{"compound": "Sr3Mn2O7", "space_group": "#139", "system": "neutral point defect Vac_Mn, supercell of 48 atoms", "method": "r²SCAN", "remark": "not the ground state", "average outward displacement of the defect's nearest neighbors [Å]": 0.203, "max. displacement of host atoms [Å]": 0.290}
{"compound": "BaGa2Al4", "space_group": "#65", "method": "DFT-LDA", "atomic volume [Å³/atom]": 20}
{"compound": "CdAs2 (cadmium diarsenide)", "space_group": "#98", "system": "point defect Zn_Cd, substitution level 1/8", "method": "SG4", "theoretical width of the largest electronic gap close to EF [eV]": 0.259, "theoretical occupied-unoccupied gap [eV]": 0.259, "experiment": "undoped CdAs2 (I4122): band gap 1.0 eV (298 K)"}
{"compound": "Rb2SeBr4", "space_group": "#139", "system": "point defect S_Br, substitution level 1/16", "method": "PET-OMat-S (machine-learned potential)", "substitutional energy [eV]": 1.3}
{"compound": "BaGa3Si", "space_group": "#107", "system": "neutral point defect Vac_Ga (5-fold site), supercell size: 45 atoms, reference: pure elements", "method": "SevenNet-l3i5 (machine-learned potential)", "E_f [eV]": 0.7}
{"compound": "SiC2N4", "space_group": "#224", "system": "point defect Ni_C, substitution level 1/16", "method": "DFT-LDA", "remark": "doubtful: it includes the strain energy of another functional's geometry", "substitutional energy [eV]": 4.4}
{"compound": "MgAg3In3(0001) slab", "space_group": "#148", "system": "d_slab = 11.1 Å", "method": "r²SCAN", "remark": "doubtful", "DOS near EF (about ±0.2 eV) [states/eV per atom]": 0.352}
{"compound": "PdNi5(10-10) slab", "space_group": "#164", "system": "d_slab = 4.4 Å", "method": "vdW-DF2", "WF [eV]": 4.9}
{"compound": "Rb3K2LiBi2", "space_group": "R-3m", "method": "AM05", "theoretical bandgap [eV]": 0.2}
{"compound": "Sr2CuSi", "space_group": "#160", "system": "point defect Ca_Sr (site 2 of 2), substitution level 1/26", "method": "PBEsol+D3(BJ)", "remark": "doubtful: it includes the strain energy of another functional's geometry", "substitutional energy [eV]": -0.1}
{"compound": "Ca2Pd4PAs3", "space_group": "#115", "method": "GGA-PBEsol", "DOS near EF (about ±0.4 eV) [states/eV per atom]": 0.452}
{"compound": "V6CrGe", "space_group": "#200", "system": "neutral point defect H_i, supercell of 32 atoms", "method": "AM05", "DOS near EF (about ±0.4 eV) [states/eV per atom]": 0.918}